formula  symmetry  theory  remark  E_f [eV atom⁻¹]
orthorhombic Cr3Ni5  Cmmm, No. 65  LDA  doubtful  0.0
monoclinic As2Se3Sn3Te3  C2/m, No. 12  r2SCAN  -  -0.1
orthorhombic AtNZr  Pmmn, No. 59  PET-MAD-S 1.6+D3(BJ) (machine-learned potential)  -  -1.6
tetragonal Al2CrGe  I4/mmm, No. 139  PET-OMat-S (machine-learned potential)  -  0.0
Ru2PdNiSiGe3  Cm  HSE06  doubtful: it includes the strain energy of another functional's geometry  -0.5
orthorhombic ordered In1.5Al0.5NP  Pmm2, No. 25  SCAN  doubtful: it includes the strain energy of another functional's geometry  -0.2
tetragonal BaK2Se4Si  I-42m, No. 121  rSCAN  doubtful: it includes the strain energy of another functional's geometry  -1.3
rhombohedral Cu4GaGe3  R3, No. 146  PBEsol  -  0.1